Simulation summary

ZrHfO4 in Pmmn, (010) surface, 5.3 Å film by PBE (remark: doubtful: it includes the strain energy of another functional's geometry) -> γ_surf 1.8 J m-2
Ni2AsBi in P-6m2, (11-20) facet, 7.6 Å thin film by PBE -> γ_surf 0.7 J m-2
Cs2CuNbSe4 in Fddd, (100) surface, 4.3 Å film by PBE (remark: doubtful: it includes the strain energy of another functional's geometry) -> γ_surf 0.8 J m-2
CaLiAs in P-62m, (10-10) facet, 12.4 Å thin film by r2SCAN (remark: doubtful: it includes the strain energy of another functional's geometry) -> γ_surf 1.0 J m-2